Computed values

monoclinic zirconia, C(O)–C(O) pair, charge -1, spin 1/2, on the O site with 4 Zr at a mean 2.21 Å and the O site with 3 Zr at a mean 2.09 Å, about C1 symmetry, nucleus: Zr with 6 O at 2.08 to 2.29 Å and 1 C at 2.38 Å, 3.72 Å from the atom with the most spin by PBEsol on HSE06 geometries (remark: hardly checked against measurements for such a metal; this charge is never the stable one; the orbital term is left out, and may be large; the isotropic part lacks core polarization) -> ⁹¹Zr anisotropic hyperfine coupling constant b (A∥ = a + 2b) -5.11 MHz
aluminum nitride, Cr(Al) center, charge 0, spin 3/2, about Cs symmetry, nucleus: Al with 4 N at 1.89 to 1.90 Å, 3.11 Å from the atom with the most spin, mean of 2 alike by r2SCAN on HSE06 geometries -> ²⁷Al quadrupolar coupling constant 2.02 MHz, integrated spin magnetization in the atom's Voronoi volume 0.008 electrons
carbon-doped oxide (SiCOH) with one CH3 for every three Si (amorphous Si30C10O55H30 model), reaction Si-O + H2S → Si-SH + H-O of one molecule with one Si-O bond, at one 1.62 Å bond picked as typical, with the attacked Si bonded to 4 O, and the leaving O to 2 Si at an angle of 136° to the bond by rev-vdW-DF2 on r2SCAN+rVV10 geometries (remark: barely checked against measurements; the glass is a bond-switching model; probably about 0.2 eV too low, to judge by coupled cluster on molecules; the highest of 2 saddles) -> E(TS) − E(free molecule) − E(empty glass) 1.70 eV, activation energy Ea from the lowest-energy pre-reaction state at the bond 2.10 eV
interstitial O in a non-crystalline In-Ga-Zn mixed oxide (In:Ga:Zn = 5:1:3 by moles of metal), mean over sites by r2SCAN + transition-state theory (remark: a learned potential made the glass; not checked against measurements; it may sooner change its charge at most sites; a lower hop is often missed) -> lg of the lowest-barrier migration-hop rate of the surplus oxide ion in s⁻¹, charge -2, at 100 °C 1.3, lg of the lowest-barrier migration-hop rate of the surplus oxide ion in s⁻¹, charge -2, at 250 °C 4.8, lg of the lowest-barrier migration-hop rate of the surplus oxide ion in s⁻¹, charge -2, at 400 °C 6.8
unbroken Al-Sn bond near the interface between amorphous Al2O3 and SnO(001), 0.7 Å into the SnO from interface 1, total charge 0, reaction: Al-Sn + HF → Al-F + H-Sn by RPBE (remark: one path at one site in one model; may include a change elsewhere in the stack; the end differs between HSE06 and r2SCAN; not checked against measurements) -> reaction energy (negative = exothermic) 0.60 eV
In-Ga-Zn oxide (amorphous, 1:3:2 metal atomic ratio), Zn atom (with a share of the trapped electrons; neighbours O at 1.94 and 1.97 Å; nearest metal Ga at 2.49 Å; 1.16 Å from the defect) at an O vacancy with one H 3.6 Å away (charge -1; as H on metal; the missing O was bonded to 1 Ga and 3 Zn; the metals nearest to the vacant site are Zn at 1.2 Å, Ga at 1.6 Å, Zn at 2.4 Å, Ga at 3.0 Å and Ga at 3.5 Å) by DFT (r2SCAN) (remark: such values missed their lab check; a learned potential made the glass; metals trap two of the electrons, and in HSE06 such forms are almost never as stable as charge +1) -> ⁶⁷Zn quadrupolar coupling constant C_Q 42.4 MHz, electric-field-gradient (EFG) asymmetry η 0.40
neutral Ge–Si bond hydrolysis in Ge(OH)F2–SiH3 (SiGe cluster model) in water, 3 further explicit waters, in pure water, associative path by LC-ωPBE-D3(BJ)/SMD//B3LYP-D4 (remark: this method missed its lab check) -> relative Gibbs energy of the pre-reactive complex (25 °C, separated reactants as zero) 16.0 kJ/mol, free energy of TS1 (Ge–O formation with H transfer) relative to the isolated reactants at 25 °C 49.3 kJ/mol, G(adduct intermediate) − G(separated reactants) at 25 °C 24.4 kJ/mol, Gibbs free energy ΔG at 25 °C of the second transition state, in which the Ge–Si bond breaks and H is transferred, referenced to infinitely separated reactants 194.2 kJ/mol, G(product complex) − G(separated reactants) at 25 °C 6.2 kJ/mol
gaseous Ru(PF3)5⁻, doublet, anion of: pentakis(trifluorophosphine)ruthenium by ωB97X-D3(BJ) -> ZPVE 1.409 eV
hydroxyl-covered α-Al2O3(0001) surface bearing 15.3 bridging OH groups nm⁻², reaction O-H* + SiMe3(OMe) → O-SiMe3* + MeOH (first ligand exchange), 1.37 nm² cell by RPBE//r2SCAN+rVV10 (remark: r2SCAN+rVV10 missed its lab check on barriers) -> reverse barrier (largest rise from a minimum to a saddle) 0.06 eV
β-Si3N4(0001) surface with 6.0 OH/nm² and 6.0 NH/nm², recoil ejection of H from the surface, kick along the outward normal to the H atom, which has 1 H-N bond to the surface and lies 0.69 Å below the highest atom, 1.50 nm² cell at 0 K, one trajectory after a recoil of 5.403 eV by r2SCAN molecular dynamics -> mag. moment on the H (atomic spheres, 38.53 fs) 0.38 μB
wurtzite ZnO(10-10) hydroxylated to 3.0 terminal and 3.0 bridging OH plus 3.0 adsorbed H2O per nm², surface Zn atom (bonded to 4 O, and to O of the adsorbate; 1.4 Å below the adsorbate-free surface's top heavy atom) beside reacted acetic acid (split into C2H3O2 (on Zn) and H (on O)), coverage 0.75 per nm² by r2SCAN ΔSCF on r2SCAN+rVV10 geometries (remark: its calibration, in a metal, may not carry over; other products may be lower) -> Zn 2p3/2 core-level binding energy (CLBE, from the surface's pre-adsorption vacuum level, aligned to one measured peak) 1026.12 eV
Ag solute atom in the Σ7 (321)/[-111] symmetric tilt GB in face-centred cubic Rh, one solute atom per 0.81 nm² by DFT (r2SCAN) (remark: not checked against measurements; the host has moments that may be an artifact) -> E_seg^FS (substitutional site in bulk Rh → as-cleaved surface site, negative = bound) -1.10 eV